Relaxed structures from a DFT study of N on B's site next to O on N's site in BN (P63/mmc); at the measured lattice

They can include metastable forms, forms that only their symmetry keeps from distorting, and reference structures, such as a clean host or a free molecule. Many lattices were held, and may come from another functional. Learned potentials proposed many of the starting structures, and made any amorphous part.

A supercell with the defect (47 B, 48 N and 1 O atoms, net moment 1 μB), relaxed in r2SCAN:
96
Lattice="7.512 0 6.661 -7.512 0 6.661 0 -8.6741 -6.661" pbc="T T T"
B -0.017 -7.304 -4.957
N -1.322 -7.982 -4.824
B 3.748 -7.942 -1.669
N 2.497 -7.219 -1.66
B -2.511 -5.774 -1.65
B -0.008 -5.775 -1.663
B 2.497 -5.773 -1.673
N -1.259 -5.051 -1.672
N 1.245 -5.051 -1.687
N -0.007 -2.883 -1.726
B -3.763 -7.941 -1.633
B -1.26 -7.946 -1.565
B 1.243 -7.943 -1.631
N -2.511 -7.219 -1.61
N -0.007 -7.22 -1.619
O 0.242 -1.558 1.037
B 0.096 -2.879 1.411
B 1.321 -0.782 1.413
N -6.268 -8.012 1.59
B -5.007 -7.248 1.64
B -1.226 -5.008 1.639
N 1.307 -3.622 1.595
N -1.196 -3.539 1.585
B 2.561 -2.903 1.609
N 2.569 -1.46 1.599
N -3.739 -7.946 1.659
N -1.244 -7.938 1.681
N 1.245 -7.939 1.675
N 3.725 -7.93 1.744
B -2.489 -7.205 1.672
B 0.001 -7.209 1.671
B 2.488 -7.213 1.698
B 4.974 -7.224 1.725
N -4.992 -5.791 1.656
N 0.012 -5.757 1.653
N 2.516 -5.776 1.679
N 5.019 -5.79 1.652
N -2.479 -5.749 1.665
B -6.253 -5.087 1.657
B 1.275 -5.056 1.655
B 3.776 -5.064 1.661
B 6.28 -5.083 1.669
B -3.734 -5.037 1.659
N -3.715 -3.576 1.668
N 3.799 -3.623 1.659
B -2.452 -2.821 1.699
N -2.519 -1.359 1.835
N -1.415 -0.629 2.318
B -1.259 -7.944 4.97
B 1.244 -7.941 4.967
N -2.511 -7.219 4.988
N -0.007 -7.218 4.972
N 2.497 -7.218 4.995
B -2.511 -5.773 4.995
B -0.008 -5.773 4.989
B 2.496 -5.772 4.994
N -3.763 -5.049 4.991
N -1.259 -5.049 5
N 1.245 -5.049 4.992
N 3.749 -5.05 4.995
B -6.268 -3.605 4.953
B -3.762 -3.603 4.998
B -1.259 -3.603 5.029
B 1.243 -3.603 5.007
B 3.749 -3.604 4.987
B 6.252 -3.605 4.961
N -5.014 -2.881 4.971
N -2.51 -2.88 5.039
N -0.007 -2.879 5.04
N 2.497 -2.881 4.998
N 5.001 -2.881 4.971
B -5.014 -1.434 4.976
B 2.495 -1.435 5.007
B 5.002 -1.435 4.969
N -3.762 -0.712 5.033
N 1.243 -0.713 5.04
N 3.749 -0.713 4.99
B -2.508 -1.433 5.088
B -0.013 -1.433 5.086
N -1.26 -0.712 5.182
N 0.003 -5.837 8.334
N -1.221 -3.632 8.333
N 1.273 -3.631 8.318
B -2.464 -2.898 8.336
B 0.025 -2.899 8.328
B 2.523 -2.888 8.322
N 0.016 -1.448 8.332
N 2.504 -1.439 8.31
B -3.711 -0.721 8.325
B -1.229 -0.716 8.343
B 1.255 -0.714 8.323
N -2.469 -1.449 8.353
B 3.728 -0.687 8.385
B -0.008 -1.435 11.607
N -1.259 -0.713 11.607
N 1.248 -0.711 11.601

A supercell with the defect (47 B, 48 N and 1 O atoms, net moment 1 μB), relaxed in HSE06:
96
Lattice="7.512 0 6.661 -7.512 0 6.661 0 -8.6741 -6.661" pbc="T T T"
B -0.021 -7.305 -4.957
N -1.329 -7.984 -4.831
B 3.749 -7.942 -1.668
N 2.498 -7.219 -1.662
B -2.51 -5.775 -1.65
B -0.007 -5.776 -1.662
B 2.497 -5.774 -1.673
N -1.258 -5.051 -1.67
N 1.246 -5.052 -1.684
N -0.006 -2.884 -1.716
B -3.762 -7.942 -1.634
B -1.259 -7.946 -1.576
B 1.244 -7.943 -1.636
N -2.51 -7.219 -1.615
N -0.006 -7.22 -1.624
O 0.251 -1.563 1.059
B 0.099 -2.88 1.421
B 1.325 -0.783 1.423
N -6.269 -8.011 1.595
B -5.008 -7.247 1.642
B -1.227 -5.006 1.641
N 1.309 -3.624 1.601
N -1.197 -3.538 1.59
B 2.562 -2.903 1.613
N 2.573 -1.46 1.604
N -3.74 -7.945 1.659
N -1.245 -7.937 1.678
N 1.242 -7.939 1.673
N 3.722 -7.929 1.735
B -2.49 -7.204 1.671
B -0.001 -7.207 1.67
B 2.486 -7.212 1.694
B 4.97 -7.222 1.719
N -4.993 -5.79 1.658
N 0.01 -5.756 1.654
N 2.516 -5.776 1.678
N 5.018 -5.789 1.651
N -2.48 -5.747 1.665
B -6.254 -5.088 1.658
B 1.275 -5.057 1.656
B 3.775 -5.063 1.66
B 6.279 -5.083 1.669
B -3.735 -5.035 1.66
N -3.716 -3.574 1.669
N 3.799 -3.623 1.659
B -2.453 -2.817 1.699
N -2.521 -1.352 1.828
N -1.428 -0.621 2.295
B -1.258 -7.944 4.975
B 1.245 -7.942 4.973
N -2.51 -7.219 4.99
N -0.006 -7.219 4.977
N 2.498 -7.218 4.997
B -2.51 -5.774 4.995
B -0.007 -5.774 4.991
B 2.497 -5.773 4.996
N -3.762 -5.05 4.991
N 3.75 -5.05 4.996
N -1.258 -5.05 5
N 1.246 -5.05 4.993
B -6.267 -3.605 4.96
B -3.761 -3.604 4.998
B -1.258 -3.604 5.025
B 1.244 -3.603 5.006
B 3.75 -3.604 4.989
B 6.253 -3.605 4.967
N -5.013 -2.882 4.975
N -2.509 -2.881 5.034
N -0.006 -2.88 5.034
N 2.498 -2.882 4.998
N 5.002 -2.882 4.976
B -5.013 -1.435 4.98
B 2.496 -1.436 5.006
B 5.003 -1.435 4.974
N -3.761 -0.713 5.031
N 1.245 -0.714 5.034
N 3.75 -0.713 4.992
B -2.507 -1.434 5.079
B -0.011 -1.434 5.076
N -1.259 -0.713 5.163
N 0.002 -5.838 8.335
N -1.221 -3.632 8.333
N 1.272 -3.632 8.319
B -2.464 -2.898 8.334
B 0.025 -2.899 8.328
B 2.522 -2.887 8.322
N -2.468 -1.449 8.349
N 0.015 -1.448 8.33
N 2.501 -1.439 8.309
B -3.709 -0.72 8.325
B -1.229 -0.715 8.34
B 1.253 -0.714 8.321
B 3.724 -0.686 8.378
B -0.007 -1.436 11.617
N -1.258 -0.713 11.615
N 1.248 -0.712 11.611

A supercell with the defect (47 B, 48 N and 1 O atoms, net moment 1 μB), relaxed in PBEsol:
96
Lattice="7.512 0 6.661 -7.512 0 6.661 0 -8.6741 -6.661" pbc="T T T"
B -0.017 -7.307 -4.943
N -1.319 -7.994 -4.788
B 3.746 -7.941 -1.671
N 2.494 -7.218 -1.658
B -0.011 -5.774 -1.661
B 2.494 -5.773 -1.673
N -1.261 -5.05 -1.673
N 1.243 -5.05 -1.688
N -0.009 -2.882 -1.735
B -3.766 -7.94 -1.631
B -1.263 -7.944 -1.562
B 1.241 -7.942 -1.625
N -2.513 -7.218 -1.606
N -0.01 -7.219 -1.613
B -2.514 -5.773 -1.648
O 0.238 -1.554 1
B 0.096 -2.876 1.386
B 1.32 -0.782 1.389
N -6.268 -8.013 1.582
N -3.738 -7.946 1.65
B -5.007 -7.249 1.634
N 0.013 -5.757 1.643
B 1.276 -5.055 1.646
B -1.224 -5.006 1.63
N 1.308 -3.621 1.576
N -1.195 -3.537 1.574
B 2.563 -2.903 1.592
N 2.569 -1.46 1.579
N -1.242 -7.938 1.676
N 1.247 -7.94 1.676
B -2.488 -7.205 1.666
B 0.002 -7.208 1.667
B 2.49 -7.213 1.703
B 4.978 -7.228 1.745
N -4.99 -5.791 1.66
N 2.519 -5.776 1.68
N 5.023 -5.793 1.665
N -2.477 -5.748 1.661
B -6.252 -5.089 1.667
B 3.779 -5.066 1.664
B 6.283 -5.084 1.683
B -3.733 -5.036 1.663
N -3.712 -3.575 1.68
N 3.801 -3.624 1.654
B -2.449 -2.819 1.709
N 3.728 -7.931 1.758
N -2.507 -1.355 1.869
N -1.394 -0.641 2.312
B -6.27 -3.604 4.948
B -1.262 -7.942 4.96
B 1.242 -7.94 4.961
N -2.513 -7.218 4.982
N -0.01 -7.217 4.965
N 2.495 -7.217 4.994
B -2.514 -5.772 4.993
B -0.01 -5.772 4.989
B 2.493 -5.771 4.996
N -3.765 -5.049 4.991
N -1.261 -5.048 5.003
N 1.242 -5.048 4.995
N 3.747 -5.049 4.997
B -3.765 -3.602 4.998
B -1.262 -3.602 5.035
B 1.24 -3.602 5.015
B 3.746 -3.603 4.987
B 6.25 -3.604 4.955
N -5.017 -2.88 4.967
N -2.513 -2.879 5.042
N 2.495 -2.88 5.003
N 4.999 -2.881 4.965
B -5.017 -1.434 4.971
B 2.492 -1.435 5.012
B 4.999 -1.434 4.961
N -3.765 -0.711 5.033
N 1.241 -0.713 5.049
N 3.746 -0.712 4.988
N -0.01 -2.879 5.05
B -2.511 -1.433 5.089
B -0.015 -1.433 5.092
N -1.263 -0.711 5.179
N -1.218 -3.633 8.341
N 1.275 -3.633 8.327
B -2.462 -2.899 8.336
B 0.028 -2.9 8.335
B 2.526 -2.889 8.333
N -2.467 -1.45 8.348
N 0.019 -1.449 8.334
N 2.509 -1.441 8.32
B -3.709 -0.721 8.314
B -1.226 -0.716 8.341
B 1.259 -0.715 8.327
N 0.005 -5.841 8.352
B 3.734 -0.689 8.401
B -0.01 -1.434 11.597
N -1.261 -0.712 11.595
N 1.245 -0.71 11.592

A supercell with the defect (47 B, 48 N and 1 O atoms, net moment 1 μB), relaxed in RPBE:
96
Lattice="7.512 0 6.661 -7.512 0 6.661 0 -8.6741 -6.661" pbc="T T T"
B -0.017 -7.304 -4.948
N -1.317 -7.988 -4.798
N -0.008 -2.884 -1.751
B 3.747 -7.942 -1.666
N 2.495 -7.219 -1.66
B -0.009 -5.776 -1.664
B 2.495 -5.774 -1.676
N -1.26 -5.051 -1.674
N 1.244 -5.052 -1.696
B -3.765 -7.941 -1.624
B 1.242 -7.943 -1.629
N -2.512 -7.219 -1.594
N -0.009 -7.22 -1.611
B -2.513 -5.774 -1.644
B -1.261 -7.946 -1.549
O 0.234 -1.552 0.997
B 0.094 -2.874 1.398
B 1.317 -0.781 1.403
N -6.268 -8.011 1.589
B -5.008 -7.248 1.644
B -1.225 -5.005 1.641
N 1.305 -3.618 1.601
N -1.196 -3.537 1.581
B 2.56 -2.902 1.616
N 2.565 -1.459 1.609
N -3.739 -7.945 1.669
N -1.244 -7.937 1.688
N 1.246 -7.939 1.67
N 3.728 -7.93 1.742
B -2.489 -7.204 1.681
B 0.001 -7.207 1.672
B 2.49 -7.212 1.694
B 4.979 -7.227 1.731
N -4.991 -5.791 1.659
N 0.012 -5.756 1.654
N 2.517 -5.775 1.681
N 5.022 -5.792 1.65
N -2.478 -5.747 1.672
B -6.252 -5.087 1.656
B 1.275 -5.053 1.659
B 3.777 -5.064 1.662
B 6.282 -5.082 1.671
B -3.734 -5.036 1.663
N -3.714 -3.575 1.67
N 3.799 -3.623 1.666
B -2.451 -2.821 1.705
N -2.51 -1.359 1.859
N -1.396 -0.639 2.332
B -6.269 -3.605 4.935
B 6.251 -3.605 4.95
B -1.261 -7.944 4.967
B 1.243 -7.941 4.957
N -2.512 -7.219 4.993
N -0.008 -7.218 4.968
N 2.496 -7.218 4.994
B -2.512 -5.773 4.997
B -0.009 -5.773 4.987
B 2.495 -5.772 4.993
N 3.748 -5.05 4.996
N -3.764 -5.05 4.989
N -1.26 -5.049 5
N 1.243 -5.049 4.986
B -3.764 -3.603 4.995
B -1.26 -3.603 5.03
B 1.241 -3.603 5.002
B 3.747 -3.604 4.984
N -5.015 -2.881 4.957
N -2.512 -2.88 5.044
N -0.009 -2.88 5.036
N 2.496 -2.881 4.992
N 5 -2.882 4.967
B -5.015 -1.435 4.964
B 2.493 -1.436 5.005
B 5.001 -1.435 4.965
N -3.763 -0.713 5.04
N 1.242 -0.714 5.039
N 3.748 -0.713 4.991
B -2.51 -1.434 5.1
B -0.014 -1.434 5.09
N -1.261 -0.713 5.2
N 0.004 -5.837 8.339
N -1.22 -3.632 8.335
N 1.274 -3.631 8.311
B -2.464 -2.898 8.343
B 0.027 -2.899 8.325
B 2.525 -2.888 8.316
N 0.017 -1.448 8.329
N 2.508 -1.44 8.298
B -3.712 -0.72 8.338
B -1.228 -0.715 8.349
B 1.258 -0.714 8.315
N -2.469 -1.449 8.365
B 3.734 -0.689 8.386
B -0.009 -1.436 11.586
N -1.26 -0.713 11.598
N 1.247 -0.712 11.577
